Calculated properties

Within DFT-LDA, an α-In2Se3-type monolayer of GaInSe2Te (Se-Ga-Te-In-Se from the bottom) (the polar form is the one with its fourfold metal below, in the reversed form with its fourfold metal above, on the polar form's lattice) (remark: not checked against measurements) is found to have an electrostatic potential step (vacuum above minus below) of 0.935 V.

Within transition-state theory on PBEsol with r²SCAN+rVV10's prefactor, Pt/Ir(100), single adatom at a close-packed step (remark: the same calculation in r2SCAN+rVV10 missed its lab check on barriers) is found to have a rate per path of hopping on the terrace (25 °C) of 2e-06 s⁻¹, a rate per path of hopping on the terrace (100 °C) of 0.0084 s⁻¹, a rate per path of hopping on the terrace (250 °C) of 110 s⁻¹ and a rate per path of hopping on the terrace (400 °C) of 21000 s⁻¹.

A Fe–Sn defect pair (Fe_Ga–Sn_Ga) in wurtzite GaN in P6₃mc (in its lowest form at each charge) was studied in HSE06 hybrid DFT (remark: not checked against measurements), where its lowest principal value of the elastic dipole (positive if it expands the crystal) (charge +1, Fermi level at the valence band top) equals 7.1 eV, its middle principal value of the elastic dipole (positive if it expands the crystal) (charge +1, Fermi level at the valence band top) equals 10.6 eV and its highest principal value of the elastic dipole (positive if it expands the crystal) (charge +1, Fermi level at the valence band top) equals 10.7 eV.

Within PBEsol ΔSCF on r²SCAN+rVV10 geometries, a surface F atom (bonded to Zr of the adsorbate; accepting 3 H bonds from N; 0.4 Å above the adsorbate-free surface's top heavy atom) beside reacted Zr(NMe2)4 (split into C6H18FN3Zr (with F from the slab, with no bond to the surface) and C2H6N (on Si)) on β-Si₃N₄(0001) carrying 6.0 F nm⁻² and 6.0 NH nm⁻² (coverage 0.67 per nm²) (remark: its lab check passed, but had no case like this; other products may be lower) is found to have a core-level F 1s binding energy (from the vacuum level of the adsorbate-free surface, calibrated to one measured line) of 689.65 eV.

Within GGA-PBEsol, rock-salt-structured CaO with Ca-site Sr substitution (4 in 16 f.u.) (one quasi-random cell, stress-free, space group Fmm2, pseudocubic axes a ≤ b ≤ c) (remark: not checked against measurements) is found to have a lattice constant a of 4.859 Å, a lattice constant b of 4.859 Å, a lattice constant c of 4.868 Å, a volume per formula unit of 28.73 Å³ and a largest deviation of a cell angle from 90° of 0.1 degrees.

Within TASK on r²SCAN+rVV10 geometries, a shorted capacitor of polar (Pca21) ZrO2 (001) between W(110) electrodes (8 cation planes thick, bcc W strained to fit the film, abrupt single-domain model, polarization counted from cubic fluorite, with 1/2 O added and 1/2 H added for each outermost cation at its top interface) (remark: not checked against measurements) is found to have a difference between the polarities in the two interfaces' mean electron barrier (polarized up minus down) of -0.28 eV.

A Ga–Zn defect pair (Ga_Al–Zn_Al) in w-AlN (charge +1, spin 1, about Cs symmetry, nucleus: Al with 4 N at 1.87 to 1.91 Å, 1.91 Å from the atom with the most spin) was studied in DD-PBE0 on HSE06 geometries (remark: the isotropic part lacks core polarization), where its isotropic ²⁷Al hyperfine coupling a equals -11.2 MHz and its axial ²⁷Al hyperfine coupling b (A∥ = a + 2b) equals 0.62 MHz.

the reaction Al(CH3CH(CH2)CH3)2I* → Al(CH3CH(CH2)CH3)I* + CH3CH(CH2)CH3* on Al/Cu-terminated θ-CuAl2(101) was studied in rev-vdW-DF2, where its Al-C distance in the transition state (breaking bond) equals 2.45 Å, its magnitude of the transition state's imaginary frequency (rigid slab) equals 82 cm-1, its net Bader charge on the adsorbate in the transition state equals -0.22 e and its zero-point correction to the forward barrier equals -0.02 eV.